Crystal	System	Method	Remark	In 1s binding energy shift without final-state effects, relative to the In average in the defect-free film [eV]	Initial-state chemical shift of the In 1s XPS binding energy from the same atom's defect-free value [eV]
amorphous form of InGaZnO4	In atom (with a share of the trapped electrons; neighbours O at 2.12, 2.23, 2.25, 2.29 and 2.40 Å; nearest metal Ga at 2.90 Å; 2.04 Å from the defect) at an O vacancy (charge 0; the missing O was bonded to 2 In, 1 Ga and 1 Zn; nearest metals Ga at 1.4 Å, In at 2.0 Å, Zn at 2.5 Å, In at 2.7 Å and Zn at 3.2 Å)	r2SCAN meta-GGA	not checked against measurements; a learned potential made the glass; with the core hole its sign may differ	0.06	0.21